surface reaction HBr(ads) → Br(ads) + H(ads) on Mo(110)
functional: RPBE//rev-vdW-DF2
remark: the saddle is mainly another motion than the bond's breaking; the top lies below the separated reactants or products
activation barrier relative to the adsorbed reactant: -0.02 eV
apparent activation barrier, referenced to the gas-phase reactant: 0.03 eV

surface reaction Ru(PF3)2_ads → Ru(PF3)_ads + PF3_ads over Ru(0001)
functional: rev-vdW-DF2
remark: this method missed its lab check; an earlier saddle may be higher
activation barrier relative to the adsorbed reactant: 0.39 eV